Simulation summary

r2SCAN run on Ti on the Al site at the (101)[010] symmetric tilt grain boundary in θ-CuAl₂, Al-site substitution, d = 1.6 Å from the GB plane, GB area per solute 0.92 nm² (remark: not checked against measurements; a lower structure of the clean boundary exists) finished: segregation energy from a substitutional site in bulk CuAl2 (negative if bound) = -0.12 eV